Computed values

Zn4SSe2Te in Cm, #8 / optB88-vdW (remark: doubtful: it includes the strain energy of another functional's geometry) / energy of formation -0.7 eV/atom
ThSi2-type YSi2 in I41/amd, #141, +3% strain along the [100] axis, no transverse cell relaxation / r2SCAN+D3(BJ)-ATM+SOC / calculated band gap 0.0 eV; vs measured: unstrained YSi2 (phase not stated): band gap = 0 eV (metallic, no gap)
ZrTi3Si4 in Cm, +1% uniaxial strain along [100] / WC / volume 15 Å³/atom
PbNbP2O8 in C2/m, #12, lattice parameters set to BaNbP2O8 values / HISS (remark: doubtful: a missing or small moment may come from starting with too little spin, or none) / density of states within about 0.4 eV of the Fermi level 0.185 states/eV per atom
In2Au4AsBi in Fmmm, #69, lattice parameters set to In2Au4SbBi values / MVS (remark: doubtful) / density of states within about 0.2 eV of the Fermi level 0.443 states/eV per atom
PbClI in P3m1, on the lattice of CaClI / r2SCAN-L / calculated band gap 2.9 eV
Be3SO2 in Cmc21, #36 / hybrid DFT (HSE06) / highest zone-centre vibration of the computed cell 767.9 cm⁻¹ / energy of mixing from BeO and BeS in the P63mc structure 213.0 meV/atom
Cs3ZnF6 in P-1, #2 / vdW-DF3-opt1 / calculated band gap 0.0 eV